First-principles data

Within ωB97X-V, an intermediate in the gas-phase oxidative addition of H₂ to CoH(PF₃)₃ to give CoH₃(PF₃)₃ (singlet spin state, old bonds retained alongside the new) is found to have a H-H distance (bond that the reaction breaks) of 0.88 Å, a H-H Mayer bond order (bond that the reaction breaks) of 0.63, a Co-H distance (bond that the reaction forms) of 1.59 Å and a Co-H Mayer bond order (bond that the reaction forms) of 0.36.